First-principles data

According to r2SCAN meta-GGA, Mo2Fe2Ca3O12 [P1, triclinic] has an asymptotic Curie temperature of -208 K.

According to r2SCAN+rVV10, LuGeTe3 [P-31m, trigonal] has an average Bader volume of Lu of 16.2 Å³, an average Bader volume of Ge of 19.5 Å³ and an average Bader volume of Te of 42.5 Å³.

At the r2SCAN meta-GGA level, V4NiS8 [P6_3/mmc, hexagonal] shows a net spin moment of 0.00 μB per atom.

According to r2SCAN+rVV10 shifted to the HSE06 gap, ordered Rb0.625K0.375H [R-3m, rhombohedral] has an E_onset (direct absorption, α = 1/μm) of 4.01 eV, a calculated offset of the absorption onset above the band gap of 0.03 eV, an E_onset (direct absorption, α = 10/μm) of 4.25 eV, a coefficient of direct absorption for 589 nm light of 0.00 per μm and a limiting efficiency of a 0.5-micrometre-thick solar cell based on the direct absorption spectrum of 0.0 %.

At the r2SCAN+rVV10 shifted to the HSE06 gap level, AlCdSbTe [R3m, rhombohedral] shows a calculated offset of the absorption onset above the band gap of 0.09 eV, an E_onset (direct absorption, α = 10/μm) of 2.74 eV, a coefficient of direct absorption for 589 nm light of 2.9 per μm and a limiting efficiency of a 0.5-micrometre-thick solar cell based on the direct absorption spectrum of 24.2 %.

At the r2SCAN+rVV10 level, UGa2KCl8 [P2/m, monoclinic] shows a shortest U–Cl bond length of 2.50 Å, a shortest Ga–Cl bond length of 2.58 Å and a shortest K–Cl bond length of 3.06 Å.

At the r2SCAN meta-GGA level, PdGaF5 [Immm] shows a per-atom electron population of the occupied Pd(4d) states of 8.2, an occupied Pd 4d band center relative to the valence band maximum of -1.72 eV, a per-atom electron population of the occupied Ga(4s) states of 0.4, an occupied Ga 4s band center relative to the valence band maximum of -7.51 eV, a per-atom electron population of the occupied Ga(4p) states of 0.5 and an occupied Ga 4p band center relative to the valence band maximum of -5.19 eV.

According to r2SCAN+rVV10, CH3EuO7S [P41] has a ΔE_hull of 43 meV/atom, an energy of cohesion of 4.77 eV/atom and a D_calc of 3.78 g/cm³.

At the r2SCAN+rVV10 level, ZnCaK2P2 [Ibam, orthorhombic] shows a me* (DOS) of 0.41 m_e, a NC (300 K) of 6.7e+18 cm^-3, a CB1–CB2 separation of 0.20 eV, a hole effective mass of 1.2 m_e, a density-of-states mass md* for holes of 2.3 m_e and a hole effective density of states (Nv) at 300 K of 9e+19 cm^-3.

According to r2SCAN meta-GGA, Y2SnF8 [C2/m] has a per-atom electron population of the occupied F(2p) states of 5.6 and an occupied F 2p band center relative to the valence band maximum of -3.95 eV.

At the r2SCAN meta-GGA level, In7MgBa2 [P-4m2, tetragonal] shows a per-atom electron population of the occupied Ba(5p) states of 6.0, a mean energy of the filled barium 5p states measured from the Fermi level of -14.19 eV, a per-atom electron population of the occupied In(5s) states of 1.2, a mean energy of the filled indium 5s states measured from the Fermi level of -5.78 eV, a per-atom electron population of the occupied In(5p) states of 2.4 and a mean energy of the filled indium 5p states measured from the Fermi level of -2.67 eV.

At the r2SCAN meta-GGA level, Ta4Nb4W [I4/mmm] shows a per-atom electron population of the occupied Ta(5d) states of 3.9, a mean energy of the filled tantalum 5d states measured from the Fermi level of -1.81 eV, a per-atom electron population of the occupied Nb(4d) states of 4.3, a mean energy of the filled niobium 4d states measured from the Fermi level of -1.67 eV, a per-atom electron population of the occupied W(5d) states of 5.0 and a mean energy of the filled tungsten 5d states measured from the Fermi level of -2.02 eV.

At the r2SCAN meta-GGA level, La3Ba [P4/mmm, tetragonal] shows a calculated band gap Eg of 0.00 eV.

According to r2SCAN meta-GGA, Ta3CSb [Cmcm, orthorhombic] (remark: metallic, and in good metals electrons carry most of the heat) has a K/μ of 2.36, a longitudinal elastic wave velocity (vl) of 4.52 km s⁻¹, a transverse elastic wave velocity vt of 2.35 km s⁻¹, a mean acoustic wave velocity of 2.63 km s⁻¹, a Debye temperature θD of 310 K and a glass limit of κ_lat of 0.80 W m⁻¹ K⁻¹.

At the r2SCAN+U level, K2Mn(SO4)F3 [P21/c] shows a B0 of 33 GPa.

At the r2SCAN+rVV10 level, SbSCl9 [R-3m, rhombohedral] shows a splitting of the top two valence bands of 0.01 eV.

According to r2SCAN+SOC, In2Ir3V [P4/mmm, tetragonal] has an orbital moment μL of V for spins parallel to the c axis of 0.063 Bohr magnetons and an orbital contribution to the V magnetic moment with spins oriented along the a axis of 0.034 Bohr magnetons.

At the r2SCAN+U+rVV10 level, NiOF3 [P-1, triclinic] shows a shear modulus μ of 14.5 GPa, a Young's modulus E of 37.2 GPa, a Poisson's ratio (μ) of 0.29, a D_calc of 3.72 g/cm³, a bulk modulus B of 22.9 GPa and a universal anisotropic index of 6.4.

At the r2SCAN meta-GGA level, Fe12CrGe3 [Pm-3m, cubic] shows an unscreened free-carrier plasma energy ħω_p of 4.25 eV, a lowest plasmon energy of 16.92 eV, a LSPR quality factor −ε′/ε″ (λ = 633 nm) of 0.32, a solar-weighted absorptance of an optically thick sample of 38 %, a visible light transmission (VLT) through a 10 nm film of 19 % and a mean imaginary part of the interband dielectric function from 800 to 2500 nm of 34.

At the r2SCAN+rVV10 level, the 119Sn Mössbauer spectrum of K3SnBr6 [R-3] shows an average isomer shift relative to CaSnO3 or SnO2 of 2.65 mm/s.

At the r2SCAN+U+rVV10 level, MnMgCsBr5 [C2/c, monoclinic] shows a net spin moment of 0.00 μB per atom.

According to r2SCAN meta-GGA, GaCuSc4 [Cm, monoclinic] has an EFG Vzz (Cu) of 5.07 ×10²¹ V/m², a copper electric field gradient (EFG) asymmetry parameter of 0.29, a magnitude of e²qQ/h at the Cu site of 26.9 MHz, a highest NQR transition frequency for Cu of 13.7 MHz, an EFG Vzz (Ga) of 7.63 ×10²¹ V/m² and a gallium electric field gradient (EFG) asymmetry parameter of 0.62.

According to r2SCAN meta-GGA, Pd3IrGe4 [Pm, monoclinic] has an average Bader volume of Ir of 19.1 Å³, an average Bader volume of Pd of 16.8 Å³ and an average Bader volume of Ge of 14.5 Å³.

According to r2SCAN+U, Cu2CaTl3F9 [C2, monoclinic] has a ΔEf of -2.38 eV/atom.

At the r2SCAN+rVV10 level, CsLi2Br3 [Immm] shows an average Bader volume of Cs of 37.8 Å³, an average Bader volume of Li of 3.9 Å³ and an average Bader volume of Br of 41.5 Å³.

According to r2SCAN meta-GGA, CaP7 [P21/c] has an average Bader volume of Ca of 14.2 Å³ and an average Bader volume of P of 21.5 Å³.

At the r2SCAN+U+rVV10 level, Rb6Mn2CrCl12 [I4/mmm] shows a shortest Cr–Cl bond length of 2.45 Å, a shortest Mn–Cl bond length of 2.50 Å and a shortest Rb–Cl bond length of 3.23 Å.

At the r2SCAN meta-GGA level, Sr2CdTeO6 [P21/c] shows a splitting of the top two valence bands of 0.00 eV.

According to r2SCAN+U+rVV10, Ni(NH3)2C2O4 [C2/c, monoclinic] has a pressure derivative of the band gap of -123 meV/GPa, a calculated volumetric deformation potential of the energy gap of 3.33 eV, a calculated hydrostatic deformation potential of the lowest direct gap (dE/d ln V) of 3.11 eV, a slope of ln(magnetic moment) vs. ln(volume) of 0.00 and a bulk modulus B of 27.0 GPa.

At the r2SCAN+U level, V5CoO12 [P1, triclinic] shows a shortest V–O bond length of 1.65 Å and a shortest Co–O bond length of 2.02 Å.

At the r2SCAN meta-GGA level, Ni3Sr [R-3m, rhombohedral] shows an interband ε2 at 3 eV of 9.5 and an interband ε2 at 5 eV of 3.7.

According to r2SCAN+rVV10, LiIn3Cl4 [Pmn21] has a per-atom electron population of the occupied In(5s) states of 1.7, an occupied In 5s band center relative to the valence band maximum of -2.88 eV, a per-atom electron population of the occupied In(5p) states of 1.0, a per-atom electron population of the occupied Cl(3p) states of 5.5 and an occupied Cl 3p band center relative to the valence band maximum of -3.27 eV.